Simulation summary

| crystal | symmetry | method | colour CIELAB (L*) | colour CIELAB (a*) | colour CIELAB (b*) | colour CIELAB (C*) |
|---|---|---|---|---|---|---|
| GaZn3Cu | Cmcm | r2SCAN | 88 | -1 | -4 | 4 |
| NiMg4La | Pmma | r2SCAN | 83 | 1 | 1 | 2 |